Simulation summary

The reaction C2F3O2* + H* → CF3COOH at a full inhibitor layer of CF3COOH (bound by CF3COOH + OH* → C2O2F3* + H2O; 0.7 per nm²) on methyl-functionalized amorphous SiO₂ (model of SiOCH) with 2.8 Si-CH₃/nm² and 1.4 OH/nm² (1.45 nm² cell) was studied in ωB97M-V//r2SCAN+rVV10 (remark: r2SCAN+rVV10 missed its lab check on layers' densities and losses; from a constrained structure, not a true saddle; one patch of a glass that a learned potential made; the products lie above the transition state; the saddle may be that of another motion; the slab may have a lower form), where its barrier height equals 3.95 eV. The etch step (*Ge)2SiF2 → the surface without it + SiF2(g) (SiF2 leaving; once the site has reacted with 1 F2; Ge in place of three of the site's Si neighbours) on Si(100)-(2×1) passivated with one F per dimer atom (two per dimer) (1.18 nm² cell) was studied in rev-vdW-DF2//r2SCAN+rVV10 (remark: r2SCAN+rVV10 missed its lab check on barriers; a lower path may exist; no saddle was found), where its barrier height equals 2.23 eV and its largest cumulative energy rise from any state to a later one on the reaction and desorption pathway equals 2.23 eV.